DFT results

## HgN2Si [I-42d, tetragonal], in the unit cell of CdSiN2
DD-RSH-CAM results
calculated band gap: 2.1 eV

## Br6Cu2Mo [R-3, rhombohedral]
HSE06+D3(BJ) results
B0: 25 GPa

## GeSi5 [Cmc21, orthorhombic]
r2SCAN results
GH: 51.79 GPa
Young's modulus E in the Hill approximation: 128.3 GPa
ν (Hill average): 0.238
theoretical Vickers hardness (Hv, empirical model): 7.821 GPa
longitudinal sound speed in the polycrystalline material: 7.504 km s⁻¹

## Au2HfTi [P4mm, tetragonal], -0.75% (001) biaxial strain
PBEsol results
calculated band gap: 0.0 eV

## HfTaB4 [P6/mmm], on the lattice of HfZrB4
PBEsol results
phonon resistivity ρph perpendicular to c at T = 300 K: 7.819 uOhm cm
ρc (phonon-limited, 300 K): 9.314 uOhm cm
electron-phonon coupling constant λ: 0.430
electronic mean free path at T = 300 K: 11.78 nm

## BaKO6Ti2 [Fm-3m, cubic]
HSE06 results
net magnetization: 0.1 μB per atom

## AgMgSn2 [P4/mmm, tetragonal]
PBEsol results
lowest optical-branch frequency at the BZ center (negative for an imaginary mode): 26.34 1/cm

## AgAs2AuBa2 [P-6m2, hexagonal]
PBEsol results
remark: without LO-TO splitting
ω_max(Γ): 171 1/cm

## CaTe4Tl2 [Cccm, orthorhombic]
AM05 results
remark: doubtful: it includes the strain energy of another functional's geometry
formation energy: -0.5 eV atom⁻¹

## Si2VW2 [P4/mbm, tetragonal]
MS-PBEl results
DOS near EF (about ±0.2 eV): 0.755 states/eV per atom

## GeSc [Cmcm, orthorhombic], under +1.5% shear between [001] and [100]
WC results
DOS near EF (about ±0.2 eV): 0.518 states/eV per atom
avg. Fermi velocity vF: 4.364 10⁵ m/s

## ClCuK2 [Cmcm, orthorhombic]
PBEsol results
θD^el: 194.6 K